DFT results

formula & space group & case & method & remark & effective energy of formation of the defect at low temperature, stoichiometric crystal [eV] \\
\hline
CoSi2 & Fm-3m & added Si atom, in a Co site, the original Co pushed off it & PBEsol + dilute-defect thermodynamics & not checked against measurements & 1.26 \\